Simulation summary

Within MS1, Si-site In in Hf2ZrSiC4 (space group #156) (substituted fraction x = 1/4) is found to have a net spin magnetisation per cell of 0.994 Bohr magnetons and a highest spin magnetic moment among all atomic sites of 0.160 Bohr magnetons. Mg-site Na (site 1 of 3) in ordered Mg0.75Zn0.25O (space group #8) (substituted fraction x = 1/12) was studied in DFT-PBEsol, where its net spin magnetisation per cell equals 1 Bohr magnetons and its highest spin magnetic moment among all atomic sites equals 0.208 Bohr magnetons. Y-site Pb (site 1 of 2) in cubic yttrium(III) oxide (space group #206) (substituted fraction x = 1/16) was studied in r²SCAN+rVV10, where its net spin magnetisation per cell equals 1 Bohr magnetons and its highest spin magnetic moment among all atomic sites equals 0.203 Bohr magnetons. Zn substituting for Ga in GaSi3C3N (space group Pm) (1 in 4) was studied in DFT-PBEsol (remark: doubtful), where its net spin magnetisation per cell equals 0.429 Bohr magnetons and its highest spin magnetic moment among all atomic sites equals 0.079 Bohr magnetons. A neutral Zr vacancy in BaZrWN4 (space group P21/m) (28-atom cell) was studied in DFT (r2SCAN), where its net spin magnetisation per cell equals 0.000 Bohr magnetons and its highest spin magnetic moment among all atomic sites equals 0.501 Bohr magnetons. Within DFT-PBEsol, a neutral Al-on-As antisite in Al3P2As (space group #115) (48-atom supercell) (remark: doubtful: the moment doesn't fit the electron count, so bands are partly filled on this k-mesh) is found to have a net spin magnetisation per cell of 0.667 Bohr magnetons and a highest spin magnetic moment among all atomic sites of 0.120 Bohr magnetons. Within WC, Ag-site Pt in Ag2CdSiSe4 (space group #121) (substituted fraction x = 1/8) (remark: doubtful) is found to have a net spin magnetisation per cell of 0.255 Bohr magnetons and a highest spin magnetic moment among all atomic sites of 0.099 Bohr magnetons. Within MS2, P-site Te (site 3 of 3) in Al3NP2 (space group #115) (substituted fraction x = 1/16) (remark: doubtful) is found to have a net spin magnetisation per cell of 0.090 Bohr magnetons and a highest spin magnetic moment among all atomic sites of 0.001 Bohr magnetons. Cu substituting for Mg (site 2 of 2) in MgHgS2 (space group Cm) (1 in 8) was studied in GAM, where its net spin magnetisation per cell equals 0.999 Bohr magnetons and its highest spin magnetic moment among all atomic sites equals 0.312 Bohr magnetons. Sn-site Sb in Cs2SnCl3Br (space group #107) (substituted fraction x = 1/5) was studied in hybrid DFT (HSE06), where its net spin magnetisation per cell equals 1 Bohr magnetons and its highest spin magnetic moment among all atomic sites equals 0.533 Bohr magnetons. Within MVS, O-site N in H3OBr (space group #160) (substituted fraction x = 1/9) is found to have a net spin magnetisation per cell of 1.004 Bohr magnetons. Within r²SCAN+D3(BJ)-ATM, a neutral H interstitial defect in ordered Hf0.8Zr0.2S0.2Se1.8 (space group #156) (45-atom supercell) (remark: doubtful) is found to have a net spin magnetisation per cell of 0.469 Bohr magnetons and a highest spin magnetic moment among all atomic sites of 0.060 Bohr magnetons.